DFT results

crystal & system & functional & remark & result \\
\hline
unsupported (111) nanosheet comprising 5 cationic layers of m-HfO$_{2}$ (P21/c) & 2 H$_{2}$O adsorbed on each surface per 49 Å² cell & r2SCAN+rVV10 & not checked against measurements & cation layer 1–2 spacing (surface layer = 1, avg. of both sides) 2.821 Å; cation layer 2–3 spacing (surface layer = 1, avg. of both sides) 2.816 Å \\
substrate-free Hf$_{0.5}$Zr$_{0.5}$O$_{2}$ film with a thickness of 8 cation layers, cut parallel to the (110) plane of the polar Pca21 crystal & P ∥ c, alt. Hf/Zr planes, O swapped for NH on both sides, 3 per side per 37 Å² & r2SCAN+rVV10 & not checked against measurements & cation layer 1–2 spacing (surface layer = 1, avg. of both sides) 1.484 Å; cation layer 2–3 spacing (surface layer = 1, avg. of both sides) 2.042 Å; cation layer 3–4 spacing (surface layer = 1, avg. of both sides) 1.613 Å; cation layer 4–5 spacing (surface layer = 1, avg. of both sides) 2.041 Å \\
substrate-free ZrO$_{2}$ film with a thickness of 8 cation layers, cut parallel to the (011) plane of the polar Pca21 crystal & polar axis [001], replacements of 3 O by 2 N, 1 per side per 38 Å² cell & r2SCAN+rVV10 & not checked against measurements; it may have no barrier to the lower form; only metastable & interlayer spacing between cation layers 1 and 2 (numbered from the positively polarized surface) 1.395 Å; interlayer spacing between cation layers 2 and 3 (numbered from the positively polarized surface) 1.915 Å; interlayer spacing between cation layers 3 and 4 (numbered from the positively polarized surface) 1.902 Å; interlayer spacing between cation layers 4 and 5 (numbered from the positively polarized surface) 1.697 Å; interlayer spacing between cation layers 5 and 6 (numbered from the positively polarized surface) 1.867 Å; interlayer spacing between cation layers 6 and 7 (numbered from the positively polarized surface) 1.737 Å \\
a free-standing (110) film of 4 cation layers cut from rutile (P42/mnm) TiO2 & 2×1 cell, with 2 NH3 taken up on each face per 38 Å² cell & r2SCAN+rVV10 & not checked against measurements & cation layer 1–2 spacing (surface layer = 1, avg. of both sides) 3.243 Å; cation layer 2–3 spacing (surface layer = 1, avg. of both sides) 3.314 Å \\
a free-standing (110) film of 3 cation layers cut from rock salt (Fm-3m) GaN & bare & r2SCAN+rVV10 & not checked against measurements & cation layer 1–2 spacing (surface layer = 1, avg. of both sides) 1.447 Å \\